Formula, Symmetry, System, Functional, Result
fluorite-type CoSi2, Fm-3m, -1% biaxial strain in the (001) plane, RPBE, lowest optical phonon at the zone centre (negative if imaginary) 308.7 cm⁻¹
ZrSi5N8, F-43m, -, HSE06, theoretical band gap 4.49 eV